La2Ni3Zn5 (space group P-4m2) by r2SCAN -> closest Ni–Ni contact distance 2.45 angstrom, minimum Ni–Zn interatomic distance 2.45 angstrom, closest Zn–Zn contact distance 2.57 angstrom, minimum La–Ni interatomic distance 3.01 angstrom
C6H10MnN8O (space group P-1, #2) by r2SCAN+rVV10 -> minimum O–H interatomic distance 0.98 angstrom, minimum C–H interatomic distance 1.08 angstrom, closest N–N contact distance 1.16 angstrom, minimum C–N interatomic distance 1.33 angstrom, minimum Mn–N interatomic distance 2.16 angstrom, minimum Mn–O interatomic distance 2.17 angstrom
Li2CoMn(PO4)2 (space group P2_1/m, #11) by r2SCAN+U -> minimum P–O interatomic distance 1.52 angstrom, minimum Co–O interatomic distance 2.08 angstrom, minimum Li–O interatomic distance 2.08 angstrom, minimum Mn–O interatomic distance 2.12 angstrom
V3Si (space group I-42m, #121) by r2SCAN -> closest V–V contact distance 2.20 angstrom, minimum V–Si interatomic distance 2.43 angstrom
ScTi4N6 (space group Cmcm) by r2SCAN -> minimum Ti–N interatomic distance 1.90 angstrom, minimum Sc–N interatomic distance 2.17 angstrom
C20H18I4N4O2 (space group P-1, #2) by r2SCAN+rVV10 -> minimum H–N interatomic distance 1.02 angstrom, minimum C–H interatomic distance 1.09 angstrom, minimum C–N interatomic distance 1.15 angstrom, closest C–C contact distance 1.23 angstrom, minimum C–O interatomic distance 1.24 angstrom, minimum C–I interatomic distance 2.12 angstrom
La6AuGa (space group I4/mmm, #139) by r2SCAN -> minimum La–Au interatomic distance 3.26 angstrom, minimum La–Ga interatomic distance 3.26 angstrom, closest La–La contact distance 3.34 angstrom
C18H28CuN6O10 (space group P-1, #2) by r2SCAN+rVV10 -> minimum N–Cu interatomic distance 2.00 angstrom
SrCe2PuAs4 (space group P2/m, #10) by r2SCAN+rVV10 -> minimum Ce–As interatomic distance 2.92 angstrom, minimum Pu–As interatomic distance 3.00 angstrom, minimum Sr–As interatomic distance 3.12 angstrom
Zr4Ru3Pd (space group Pmmm, #47) by r2SCAN -> minimum Zr–Ru interatomic distance 2.79 angstrom, minimum Zr–Pd interatomic distance 2.84 angstrom
La2NSeF (space group C2/m, #12) by r2SCAN -> minimum La–N interatomic distance 2.34 angstrom, minimum La–F interatomic distance 2.51 angstrom, minimum La–Se interatomic distance 3.09 angstrom
Ag4TeS (space group C2/c, #15) by r2SCAN -> minimum Ag–S interatomic distance 2.56 angstrom, minimum Ag–Te interatomic distance 2.86 angstrom
CaPd4Cu2 (space group I4/mmm, #139) by r2SCAN -> closest Cu–Cu contact distance 2.55 angstrom, closest Pd–Pd contact distance 2.67 angstrom, minimum Ca–Pd interatomic distance 2.78 angstrom
Ba2CmSbO6 (space group R-3, #148) by r2SCAN -> minimum Sb–O interatomic distance 2.00 angstrom, shortest Cm–O bond length 2.31 angstrom, minimum Ba–O interatomic distance 2.81 angstrom
Ca2Pd3GeSi4 (space group P-4m2) by r2SCAN -> minimum Pd–Si interatomic distance 2.39 angstrom, minimum Ge–Si interatomic distance 2.54 angstrom, minimum Ca–Si interatomic distance 3.14 angstrom
Mg14ZnMnO16 (space group Pmmm, #47) by r2SCAN+U -> minimum Mg–O interatomic distance 2.05 angstrom, minimum Zn–O interatomic distance 2.07 angstrom, minimum Mn–O interatomic distance 2.11 angstrom
LaMnInSe3 (space group Cmcm, #63) by r2SCAN+rVV10 -> minimum Mn–Se interatomic distance 2.49 angstrom, minimum La–Se interatomic distance 3.00 angstrom, minimum In–Se interatomic distance 3.36 angstrom
CrNb2Se4 (space group C2/m) by r2SCAN -> minimum Nb–Se interatomic distance 2.56 angstrom, minimum Cr–Se interatomic distance 2.60 angstrom
Nb4MnRu5 (space group C2/m, #12) by r2SCAN -> minimum Nb–Ru interatomic distance 2.58 angstrom, minimum Mn–Ru interatomic distance 2.67 angstrom, minimum Nb–Mn interatomic distance 2.67 angstrom
Sr2YPt4Ga3 (space group P-4m2, #115) by r2SCAN -> minimum Pt–Ga interatomic distance 2.54 angstrom, minimum Y–Pt interatomic distance 2.78 angstrom, minimum Sr–Ga interatomic distance 3.33 angstrom
CsBiMn2I8 (space group R-3) by r2SCAN+U+rVV10 -> minimum Mn–I interatomic distance 2.63 angstrom, minimum Bi–I interatomic distance 3.08 angstrom, minimum Cs–I interatomic distance 4.20 angstrom
ScNi5B2 (space group Immm) by r2SCAN -> minimum Ni–B interatomic distance 2.00 angstrom, minimum Sc–B interatomic distance 2.69 angstrom
hP12-WB2 by r2SCAN -> closest B–B contact distance 1.74 angstrom, minimum W–B interatomic distance 2.22 angstrom
Fe5RhPt4 (space group Pmmm, #47) by r2SCAN -> minimum Fe–Rh interatomic distance 2.62 angstrom, minimum Fe–Pt interatomic distance 2.65 angstrom
Ti6Fe5 (space group Immm, #71) by r2SCAN -> minimum Ti–Fe interatomic distance 2.51 angstrom
Ba2IrF8 (space group C2/m, #12) by r2SCAN -> minimum Ir–F interatomic distance 1.91 angstrom, minimum Ba–F interatomic distance 2.56 angstrom
C10H8AgClN2 (space group C2/c, #15) by r2SCAN+rVV10 -> minimum C–H interatomic distance 1.08 angstrom, minimum C–N interatomic distance 1.34 angstrom, closest C–C contact distance 1.38 angstrom, minimum Ag–N interatomic distance 2.27 angstrom, minimum H–Cl interatomic distance 2.58 angstrom
CsLi2HoI6 (space group R-3, #148) by r2SCAN+rVV10 -> minimum Li–I interatomic distance 2.98 angstrom, minimum Ho–I interatomic distance 3.00 angstrom, minimum Cs–I interatomic distance 3.81 angstrom
Mn3Si (space group Pm-3n, #223) by r2SCAN -> closest Mn–Mn contact distance 2.34 angstrom, minimum Mn–Si interatomic distance 2.61 angstrom
KTlZnI4 (space group P2_1/m, #11) by r2SCAN+rVV10 -> minimum Zn–I interatomic distance 2.60 angstrom, minimum K–I interatomic distance 3.46 angstrom, minimum Tl–I interatomic distance 3.52 angstrom
KNa4Pd3F12 (space group Im-3, #204) by r2SCAN -> minimum Pd–F interatomic distance 1.96 angstrom, minimum Na–F interatomic distance 2.25 angstrom, minimum K–F interatomic distance 2.97 angstrom
Ag7InF12 (space group R-3, #148) by r2SCAN -> minimum In–F interatomic distance 2.09 angstrom, minimum Ag–F interatomic distance 2.14 angstrom